a-InGaZnO$_4$ at a low density of 5.24 g/cm³, O atom (bonded to 1 In and 2 Ga; 2.71 Å from the defect) at an O vacancy (charge 0; the missing O was bonded to 1 In, 1 Ga and 1 Zn; nearest metals Zn at 1.6 Å, Ga at 1.8 Å, In at 2.5 Å, Zn at 2.6 Å and In at 3.1 Å)
functional: LAK on r2SCAN geometries
remark: such values missed their lab check; a learned potential made the glass
quadrupole coupling C_Q of ¹⁷O: 5.15 MHz